Calculated properties

r2SCAN+rVV10 predicts that Ge substituting for Al (next to 12 Al) in AuAl7 (Fm-3m) (1 in 56) (remark: doubtful) has a density of states within about 0.4 eV of the Fermi level of 0.330 states/eV per atom. r²SCAN predicts that a Fe_Mo center in TaMo₂ (I4/mmm, no. 139) (on 1 of 18 sublattice sites) has a density of states within about 0.4 eV of the Fermi level of 0.501 states/eV per atom, a spin polarisation near the Fermi level of 12.07 %, a net spin moment of the cell of 1.376 μB and a largest spin moment on one atom of 2.437 μB.